DFT results

Crystal	Symmetry	Theory	Remark	Bulk-to-shear modulus ratio	Longitudinal wave velocity [km s⁻¹]	Transverse sound velocity [km s⁻¹]	Debye sound velocity v$_D$ [km s⁻¹]	Debye temperature [K]	Glass limit of κ$_{lat}$ [W m⁻¹ K⁻¹]
Ba$_6$SrIr	C2/c, #15	DFT-r2SCAN	metallic, and in good metals electrons carry most of the heat	1.61	2.07	1.21	1.34	103	0.17
Mg$_2$Pd$_4$Cu$_2$B	I4/mmm, #139	DFT-r2SCAN	metallic, and in good metals electrons carry most of the heat	3.41	4.92	2.26	2.55	316	0.91